compound & system & functional & remark & quadrupole coupling C_Q of ¹⁷O [MHz] \\
\hline
a-InGaZnO (In:Ga:Zn = 3:1:1) & O atom (bonded to 3 In and 1 Ga at 1.91 to 2.46 Å), defect-free, quenched sample 5 & LAK on r2SCAN geometries & such values missed their lab check; a learned potential made the glass & 3.47 \\
underdense amorphous InGaZnO$_{4}$ of density 4.75 g/cm³ & O atom (bonded to 2 In and 1 Ga; 3.83 Å from the defect) at an O vacancy holding one H (charge -1; as H on metal; the missing O was bonded to 3 In; nearest metals In at 1.7 Å, In at 1.7 Å, In at 2.2 Å, Zn at 3.1 Å and Zn at 3.3 Å) & LAK on r2SCAN geometries & such values missed their lab check; a learned potential made the glass; it may ionize in a larger cell; metals trap two of the electrons, and in HSE06 such forms are almost never as stable as charge +1 & -3.80 \\